Calculated properties

Crystal & Space group & System & Theory & Remark & Conduction-band effective mass [mₑ] \\
\hline
ordered Hf₀.₅Zr₀.₅Cl₄ & P1̄ & superlattice period 2 + 2 & PBE+D3(BJ) & doubtful & 4.90 \\
MgZnO2 & P3m1 & 2 + 2 superlattice & DFT-PBE & - & 0.26 \\